{"formula": "La2O2Te", "sg": "P63/mmc", "xc": "DFT (r2SCAN)", "distance to the next valence band [eV]": 0.00}
{"formula": "KBi2CuS4", "sg": "Cmc21", "xc": "DFT (r2SCAN)", "nearest neighbours (Cu–S) [Å]": 2.30, "nearest neighbours (Bi–S) [Å]": 2.65, "nearest neighbours (K–S) [Å]": 3.23}
{"formula": "triclinic Au2SeBr3", "sg": "P-1", "xc": "r2SCAN+rVV10", "mean Bader basin volume (Au) [Å³]": 23.0, "mean Bader basin volume (Se) [Å³]": 22.4, "mean Bader basin volume (Br) [Å³]": 32.8}
{"formula": "monoclinic Li4YOsO6", "sg": "C2", "xc": "DFT (r2SCAN)", "mean electron effective mass [electron masses]": 8.40}